## the reaction (CH3)3CNH2* → CH3C(CH2)(CH3)NH2* + H* on Mo(110) precovered with 3.6 PF3 per nm², 1.12 nm² cell
optB88-vdW//rev-vdW-DF2 results
remark: the same calculation in rev-vdW-DF2 missed its lab check on clean surfaces' barriers
reaction barrier measured from the adsorbed reactant: 0.70 eV
coverage-induced shift of the transition-state energy from its clean-surface value, both relative to the gas phase: -0.50 eV

## reaction Ru(MeCp)2* → Ru(cyclo[C(CH2)CHCHCHCH])(MeCp)* + H* on Ru(0001)
r²SCAN+rVV10//rev-vdW-DF2 results
remark: the same calculation in rev-vdW-DF2 missed its lab check
reaction barrier measured from the adsorbed reactant: 0.41 eV
TS energy vs. gas-phase reactant: -1.23 eV